Computed values

## amorphous-phase GeSe, reaction Ge-Se + H2O → Ge-OH + H-Se of one molecule with one Ge-Se bond, at one 2.47 Å bond picked as typical, with the attacked Ge bonded to 2 Se and 2 Ge, and the leaving Se to 3 Ge at angles of 111° and 116° to the bond
transition-state theory on r2SCAN+rVV10 results
remark: not checked against measurements; a learned potential made the glass; may be several orders of magnitude too high; no tunnelling or back reaction
common logarithm of the rate constant in s⁻¹ at T = 25 °C, given a molecule neighboring the bond: -13.5
reaction rate per bond at 25 °C in equilibrium with a gas reservoir at 1 bar (log10 of the value in s⁻¹): -18.7